Calculated properties

formula, symmetry, case, method, remark, result, expt.
V₂NiCu, P4/mmm, -, MACE-MPA-0 (machine-learned potential), without LO-TO splitting, highest-frequency Γ mode without LO–TO splitting 233 cm^-1, -
CuNb₂Sb₃, P-4m2, -, MN12-SX, -, density of states N(E) averaged over approximately EF ± 0.2 eV 0.385 states/eV per atom, -
KLiSO4, F-43m, -, HSE, -, ρ_calc 2.111 g/cm3; average nearest-neighbor distance 1.766 Å; unit cell dimension a 7.646 Å; average nearest-neighbor distance at the 16-coordinate K site 3.235 Å, KLiSO4 (P63): density 2.393 g/cm³
BaBiSbO6, P312, on the lattice of BaBiAsO6, HSE, -, computed bandgap energy 3.90 eV, -
PNO₂F₆, C2/m, -, HISS, -, "computed direct gap Eg,dir 6.929 eV", -
MgCdSSe, P3m1, under biaxial strain of -1.5% in the (0001) plane, DFT-LDA, -, mean atomic volume 24.0 Å3/atom, -
Ag₂InGaSe₂Te₂, C2, under biaxial strain of +1% in the (001) plane, HSE, without LO-TO splitting, highest-frequency Γ mode without LO–TO splitting 222 cm^-1, -
InAl₂BN₄, P-42m, [001] axis strained uniaxially by +2.4%, GGA-PBEsol, -, ΔE vs. the undeformed cell 3.826 meV atom⁻¹; uniaxial stress (tension positive) 5.243 GPa, -
Sc3NiCu2, P4/mmm, on the lattice of Sc3NiZn2, HSE, -, density of states N(E) averaged over approximately EF ± 0.2 eV 0.631 states/eV per atom, -
NaLiIn2Se4, I-4, -, r²SCAN, -, mean atomic volume 28.6 Å3/atom, -
Co₂NiAl₃, C2/m, under biaxial strain of -4.5% in the (001) plane, r²SCAN, -, unit cell dimension a 7.982 Å; unit-cell edge length b 3.629 Å; lattice parameter c 5.014 Å; ρ_calc 6.304 g/cm3; average nearest-neighbor distance 2.369 Å; minimum first-shell coordination distance d_min of Co 2.372 Å, -
BeCdZn₂S₄, R3m, -, GGA-PBEsol, -, K0 75 GPa, -
VCo₂Zn, P4/mmm, -, PBEsol+DMFT, -, largest persistent d-electron local moment in the paramagnet 0.309 Bohr magnetons; largest instantaneous d-shell moment m_inst 1.845 Bohr magnetons; quasiparticle mass renormalisation 1.532, -
In₂Ga₂AlN₅, R3m, -, GGA-PBEsol, -, CBM effective mass 0.09 m0, -
Mo3Pb, Pm-3n, -, r²SCAN, -, ρ_calc 12.03 g/cm3; average nearest-neighbor distance 2.652 Å; unit cell dimension a 5.151 Å; average nearest-neighbor distance at the 12-coordinate Pb site 2.880 Å, -
Ba₂TaSnO₆, P4/mmm, [110] axis strained uniaxially by +0.75%, MACE-MPA-0 (machine-learned potential), -, ΔE vs. the undeformed cell 0.487 meV atom⁻¹; uniaxial stress (tension positive) 1.381 GPa, -